Simulation summary

Mg2ScSn3 (space group Cmmm), (100) facet, 9.0-Å-thick slab / DFT (LDA) / DOS within ~0.2 eV of EF 0.561 states/eV per atom
Pt4ZnAl3 (space group I4/mmm), (100) facet, 10.0-Å-thick slab / sX-LDA (remark: doubtful) / DOS within ~0.2 eV of EF 0.297 states/eV per atom